{"formula": "V_O + F near the interface of a-HfO2 on a-SiO2 (model 2)", "case": "1.0 Å into the amorphous HfO2 from interface 1", "xc": "HISS", "remark": "one site in one model; shallow levels aren't counted", "charge state stable throughout the band gap of amorphous HfO2 [e]": 1}